Q: What does r2SCAN+rVV10 on rev-vdW-DF2 geometries give for an ordered monolayer of the amine C10H6F17N (R-NH2 → RNH2*, R = 1H,1H,2H,2H-perfluorodecyl) on clean Cu(111) (coverage 3.04 molecules nm⁻², 1 per surface cell) (remark: this kind of calculation missed its lab check; such changes were mostly too negative)?
A: The change in work function after coating (Δφ) is -1.25 eV.

Q: What does optB88-vdW on rev-vdW-DF2 geometries give for an ordered monolayer of the thiol C6HF5S (R-SH → RS* + H*, R = pentafluorophenyl, H* on a surface anion) on bare monoclinic HfO2(-111) (3.44 molecules per nm², 3 per cell) (remark: this kind of calculation missed its lab check; such changes were mostly too negative)?
A: The coating-induced vacuum level shift without band bending is 0.90 eV.

Q: What does optB88-vdW on rev-vdW-DF2 geometries give for an ordered monolayer of the aminosilane C15H35NSi (O-H* + R-SiMe2(NMe2) → O-SiMe2R* + HNMe2, R = undecyl) on hydroxylated α-quartz SiO2(0001) (9.7 geminal silanols/nm²) (coverage 1.95 molecules nm⁻², 2 per surface cell) (remark: this kind of calculation missed its lab check; such changes were mostly too negative)?
A: The coating-induced vacuum level shift without band bending is -0.89 eV.

Task: estimate the BEEF-vdW on rev-vdW-DF2 geometries result for an ordered monolayer of the sulfonic acid C4H10O3S (R-SO3H → RSO3* + H*, R = butyl, H* on a surface anion) on adsorbate-free α-Al2O3(0001) (coverage 2.56 molecules nm⁻², 1 per surface cell) (remark: this kind of calculation missed its lab check; such changes were mostly too negative).
Answer: coating-induced vacuum level shift without band bending 0.18 eV